With DFT-r2SCAN, we obtain for Sr3Au6Sn2Si (#164) a density of electronic states at εF of 0.35 per eV per atom.

With r2SCAN+rVV10, we obtain for RbMnUSe3 (#63) a closest Mn–Se contact distance of 2.48 Å, a closest U–Se contact distance of 2.91 Å and a closest Rb–Se contact distance of 3.43 Å.

Calculations on Sr2RhN2 (#139) with DFT-r2SCAN yield a σ_abs/V for a small spherical nanoparticle in water at λ = 400–700 nm of 13 μm²/μm³ and a σ_abs/V for a small spherical nanoparticle in water at λ = 700–1350 nm of 4.3 μm²/μm³.

With DFT-r2SCAN, we obtain for YRuIn (#189) an ωp of 2.88 eV, a Fermi-surface rms average of vF of 2.77 ×10⁵ m/s, a ρ0 × λ of 18.3 ×10⁻¹⁶ Ω m², a lowest free-carrier plasma energy of 2.62 eV, a plasma frequency along the direction where it is highest of 3.01 eV and a resistivity–mean free path product along the best axis of 18.1 ×10⁻¹⁶ Ω m².